Computed values

r2SCAN+rVV10 gives Mn2VSe6 (C2/m) a modulus of rigidity (G) of 15.1 GPa, a Young's modulus of elasticity of 39.7 GPa, a Poisson ratio (ν) of 0.32, a crystal density of 5.47 g/cm3, a bulk modulus under hydrostatic loading of 31.0 GPa and a universal anisotropy of 4.5.

r2SCAN+rVV10 gives Se2S (P1) a modulus of rigidity (G) of 8.0 GPa, a Young's modulus of elasticity of 20.4 GPa, a Poisson ratio (ν) of 0.27, a crystal density of 3.69 g/cm3, a bulk modulus under hydrostatic loading of 12.8 GPa and a universal anisotropy of 3.2.

r²SCAN predicts that LaY3S4 (Pm-3m) has a modulus of rigidity (G) of 44.9 GPa, a Young's modulus of elasticity of 116 GPa, a Poisson ratio (ν) of 0.30, a crystal density of 4.97 g/cm3, a bulk modulus under hydrostatic loading of 94.7 GPa and a universal anisotropy of 2.8.

r²SCAN gives TlMnAs3S6 (P31c) a modulus of rigidity (G) of 10.9 GPa, a Young's modulus of elasticity of 26.9 GPa, a Poisson ratio (ν) of 0.23, a crystal density of 4.14 g/cm3, a bulk modulus under hydrostatic loading of 14.7 GPa and a universal anisotropy of 2.5.

r²SCAN predicts that anti-K2NiF4-type Ca4As2O has a modulus of rigidity (G) of 45.9 GPa, a Young's modulus of elasticity of 111 GPa, a Poisson ratio (ν) of 0.20, a crystal density of 3.42 g/cm3, a bulk modulus under hydrostatic loading of 62.4 GPa and a universal anisotropy of 0.08.

r²SCAN gives La3PdZn2 (P4/mmm) a modulus of rigidity (G) of 18.9 GPa, a Young's modulus of elasticity of 50.9 GPa, a Poisson ratio (ν) of 0.35, a crystal density of 7.00 g/cm3, a bulk modulus under hydrostatic loading of 55.9 GPa and a universal anisotropy of 0.39.

r²SCAN gives Sc2NiAg (Fm-3m) a modulus of rigidity (G) of 33.3 GPa, a Young's modulus of elasticity of 90.0 GPa, a Poisson ratio (ν) of 0.35, a crystal density of 5.99 g/cm3, a bulk modulus under hydrostatic loading of 102 GPa and a universal anisotropy of 0.01.

r²SCAN gives SrCaCu2Ge2 (P-3m1) a modulus of rigidity (G) of 27.8 GPa, a Young's modulus of elasticity of 72.1 GPa, a Poisson ratio (ν) of 0.30, a crystal density of 5.05 g/cm3, a bulk modulus under hydrostatic loading of 55.2 GPa and a universal anisotropy of 0.92.

r²SCAN predicts that Ti6In2N (I4/mmm) has a modulus of rigidity (G) of 66.5 GPa, a Young's modulus of elasticity of 171 GPa, a Poisson ratio (ν) of 0.29, a crystal density of 6.07 g/cm3, a bulk modulus under hydrostatic loading of 134 GPa and a universal anisotropy of 1.2.

r²SCAN predicts that NaLa5S8 (I-4) has a modulus of rigidity (G) of 34.7 GPa, a Young's modulus of elasticity of 88.8 GPa, a Poisson ratio (ν) of 0.28, a crystal density of 4.82 g/cm3, a bulk modulus under hydrostatic loading of 67.2 GPa and a universal anisotropy of 0.21.

r²SCAN gives Pd5Ge (C2/m) a modulus of rigidity (G) of 39.5 GPa, a Young's modulus of elasticity of 110 GPa, a Poisson ratio (ν) of 0.39, a crystal density of 11.2 g/cm3, a bulk modulus under hydrostatic loading of 171 GPa and a universal anisotropy of 4.3.

r²SCAN predicts that Y2IrGa3 (Cm) has a modulus of rigidity (G) of 45.7 GPa, a Young's modulus of elasticity of 119 GPa, a Poisson ratio (ν) of 0.30, a crystal density of 8.13 g/cm3, a bulk modulus under hydrostatic loading of 95.1 GPa and a universal anisotropy of 0.54.

r²SCAN predicts that V11Ga (Immm) has a modulus of rigidity (G) of 43.9 GPa, a Young's modulus of elasticity of 120 GPa, a Poisson ratio (ν) of 0.36, a crystal density of 6.42 g/cm3, a bulk modulus under hydrostatic loading of 145 GPa and a universal anisotropy of 0.30.

r²SCAN gives BaMgZn2F8 (P-1) a modulus of rigidity (G) of 25.0 GPa, a Young's modulus of elasticity of 65.2 GPa, a Poisson ratio (ν) of 0.30, a crystal density of 4.36 g/cm3, a bulk modulus under hydrostatic loading of 49.7 GPa and a universal anisotropy of 1.4.

r²SCAN gives NaCdSbS3 (C2/c) a modulus of rigidity (G) of 15.0 GPa, a Young's modulus of elasticity of 37.0 GPa, a Poisson ratio (ν) of 0.24, a crystal density of 4.15 g/cm3, a bulk modulus under hydrostatic loading of 22.4 GPa and a universal anisotropy of 0.21. As measured, NaCdSbS3 (monoclinic) has a density of 4.23 g/cm³ (X-ray density).

r²SCAN gives V4CoRu5 (P4/mmm) a modulus of rigidity (G) of 110 GPa, a Young's modulus of elasticity of 287 GPa, a Poisson ratio (ν) of 0.31, a crystal density of 9.59 g/cm3, a bulk modulus under hydrostatic loading of 246 GPa and a universal anisotropy of 0.02.